{"compound": "freestanding anatase (I41/amd) TiO2 (112) slab with 6 cation layers", "system": "NH-for-O exchange at a coverage of 1 per 29 Å² on each surface", "method": "r²SCAN on r²SCAN+rVV10 geometries", "remark": "not checked against measurements; sensitive to the arrangement of H", "abs(E_vac(top face) − E_vac(bottom face)) [eV]": 0.01}
{"compound": "substrate-free SnO2 film (tetragonal rutile, P42/mnm) with (100) orientation and 6 layers of cations", "system": "2×1 surface unit cell, area 30 Å², NH3 adsorbed on both sides, 2 on each", "method": "LDA on r²SCAN+rVV10 geometries", "remark": "not checked against measurements; sensitive to the arrangement of H", "abs(E_vac(top face) − E_vac(bottom face)) [eV]": 0.00}